## amorphous Al$_{2}$O$_{3}$ surface with an OH density of 7.2 nm⁻², reaction [C6H6N]* + WCl5 → Cl* + [C6H6N]WCl4 at a full inhibitor layer of aniline (bound by aniline + OH* → C6H6N* + H2O; 4.5 per nm²), less one molecule per cell,, in-plane cell area 1.11 nm², pressure of the gas 10 Pa
transition-state theory on r²SCAN+rVV10 results
remark: not checked against measurements; one patch of a glass that a learned potential made; the slab has a lower form; with estimated vibrations
Arrhenius activation energy at 400 °C, relative to the adsorbed state: 0.52 eV
log10 of the forward prefactor in s⁻¹ at 400 °C, with the adsorbed state as the initial state: 10.8
log10 k$_{fwd}$ (k$_{fwd}$ in s⁻¹, adsorbed reactant) at 400 °C: 6.9
log10 of the reaction probability at 400 °C: -5.7

## amorphous SiO$_{2}$ surface with an OH density of 4.1 nm⁻², reaction O-H* + Hf(OtBu)4 → O-Hf(OtBu)3* + tBuOH (Hf(OtBu)4 = tetrakis(tert-butoxo)hafnium) at a full inhibitor layer of bis(dimethylamino)dimethylsilane (bound by SiMe2(NMe2)2 + H* → SiC4H12N* + C2H7N; 2.1 per nm²), less one molecule per cell,, in-plane cell area 1.45 nm², pressure of the gas 10 Pa
transition-state theory on rev-vdW-DF2//r²SCAN+rVV10 results
remark: not checked against measurements; crowded by its periodic images; one patch of a glass that a learned potential made; the reference layer relaxed to a lower form; the slab has a lower form; with estimated vibrations
Arrhenius activation energy at 250 °C, relative to the adsorbed state: 0.62 eV
log10 k$_{fwd}$ (k$_{fwd}$ in s⁻¹, adsorbed reactant) at 250 °C: 5.6

## clean molybdenum (110) surface, reaction SiMe3(NMe2) → C5H14NSi* + H* (by C-H scission; SiMe3(NMe2) = (dimethylamino)trimethylsilane), in-plane cell area 1.12 nm², pressure of the gas 10 Pa
transition-state theory on rev-vdW-DF2//r²SCAN+rVV10 results
remark: this method missed its lab check on sticking probabilities
Arrhenius activation energy at 250 °C, relative to the adsorbed state: 0.29 eV
log10 k$_{fwd}$ (k$_{fwd}$ in s⁻¹, adsorbed reactant) at 250 °C: 9.2
log10(k_−1/s⁻¹) for the reverse step at 250 °C: 0.8
log10 of the reaction probability at 250 °C: -0.1

## clean TiN (100) facet, reaction WOCl4 → WOCl3* + Cl*, in-plane cell area 1.16 nm², pressure of the gas 10 Pa
transition-state theory on rev-vdW-DF2//r²SCAN+rVV10 results
remark: this method missed its lab check on sticking probabilities
Arrhenius activation energy at 250 °C, relative to the adsorbed state: 0.72 eV
log10 k$_{fwd}$ (k$_{fwd}$ in s⁻¹, adsorbed reactant) at 250 °C: 5.8
log10(k_−1/s⁻¹) for the reverse step at 250 °C: 5.6
log10 of the forward rate per site in s⁻¹ at 250 °C, ignoring the reverse reaction: 4.1